DFT-r2SCAN run on Na4MoWO8 in F-43m finished: cell length a = 9.069 angstrom, mass density = 4.449 g/cm³, mean NN distance = 1.952 angstrom, shortest Mo–neighbor distance in the first coordination shell = 1.777 angstrom, longest Mo bond length in the first coordination shell = 1.777 angstrom